First-principles data

Task: estimate the SevenNet-0 (machine-learned potential) result for SiGeO4 (P63mc).
Answer: mean atomic volume 19 Å^3/atom

Task: estimate the DFT (PBEsol) result for In4AlPSb4 (P4mm, no. 99).
Answer: heat of formation 0.1 eV atom⁻¹